Simulation summary

| compound | symmetry | system | theory | remark | lowest eigenvalue of the saddle-point elastic dipole tensor relative to the orientation-averaged ground state (positive for lattice expansion) [eV] | intermediate principal component of the activation elastic dipole, saddle point minus orientation-averaged ground state (positive if it expands the crystal) [eV] | largest principal value of the saddle-point elastic dipole tensor relative to the orientationally averaged ground-state dipole tensor (positive for lattice expansion) [eV] |
|---|---|---|---|---|---|---|---|
| beta-CSi | - | migration of the gold interstitial, path: the lowest for long-range travel, charge +1 | PBEsol | not checked against measurements | -9.1 | -3.9 | 19.7 |
| wurtzite AlN | - | migration of the nickel interstitial, path: the lowest for long-range travel within one plane, charge +2 | HSE06 | the supercell may bias an open shell's anisotropy; not checked against measurements | 0.0 | 1.1 | 18.4 |
| HfO4Zr | Pc, No. 7 | migration of the boron interstitial, an ordered alloy, path: the lowest for long-range travel along one line, charge +3 | HSE06 | a rival form or path lies close; not checked against measurements | -8.3 | -1.6 | 5.8 |
| diamond cubic Si | Fd-3m, No. 227 | migration of the helium interstitial, path: the lowest for long-range travel, charge 0 | HSE06 | the same calculation in r2SCAN missed its lab check | -2.8 | 3.2 | 3.2 |
| zincblende InP | - | migration of the lithium interstitial, path: the lowest for long-range travel, charge +1 | PBEsol | the same calculation in r2SCAN missed its lab check | -0.6 | 1.2 | 1.2 |
| hexagonal La2O3 | - | migration of the hafnium interstitial, path: the lowest for long-range travel within one plane, charge +4 | PBEsol | not checked against measurements | -1.2 | 6.7 | 7.6 |
| cubic BN | - | vacancy-assisted diffusion of substitutional gallium on boron sites, path: the lowest for long-range travel, charge -3 | HSE06 | not checked against measurements | -8.9 | -4.3 | 14.4 |
| HfO2 | Pca21 | H migration by the interstitial mechanism, path: the lowest for long-range travel along one line, charge -1 | HSE06 | not checked against measurements | -14.1 | -1.8 | 7.0 |
| monoclinic Ga2O3 | - | vacancy-assisted diffusion of substitutional tin on gallium sites, path: the lowest for long-range travel along one line, charge -2 | PBEsol | depends on the cell's size; not checked against measurements | -6.9 | 2.2 | 13.4 |
| monoclinic O2Zr | P21/c, No. 14 | vacancy-assisted diffusion of substitutional tin on zirconium sites, path: the lowest for long-range travel along one line, charge -4 | HSE06 | a rival form or path lies close; not checked against measurements | -10.4 | 3.9 | 8.4 |
| 3C-Ag | - | migration of the hydrogen interstitial, path: the lowest for long-range travel | r2SCAN | a rival form or path lies close; the same calculation in PBEsol missed its lab check | 0.5 | 1.7 | 1.7 |
| zincblende AsGa | - | migration of the phosphorus interstitial, path: the lowest for long-range travel, charge +1 | PBEsol | a rival form or path lies close; the same calculation in r2SCAN missed its lab check | -6.2 | 0.5 | 4.4 |
| bixbyite In2O3 | Ia-3, No. 206 | migration of the iron interstitial, path: the lowest for long-range travel, charge +3 | r2SCAN | the supercell may bias an open shell's anisotropy; not checked against measurements | -2.0 | 9.2 | 12.3 |
| body-centered cubic Mo | - | vacancy-assisted diffusion of substitutional magnesium on molybdenum sites, path: the lowest for long-range travel | r2SCAN | a rival form or path lies close; the same calculation in PBEsol missed its lab check | -3.6 | 1.1 | 3.3 |
| fcc Cu | - | vacancy-assisted diffusion of substitutional zinc on copper sites, path: the lowest for long-range travel | PBEsol | a rival form or path lies close; this method missed its lab check | -0.8 | -0.1 | 5.8 |
| periclase (MgO) | - | migration of the arsenic interstitial, path: the lowest for long-range travel, charge +3 | PBEsol | not checked against measurements | -8.3 | 7.4 | 13.2 |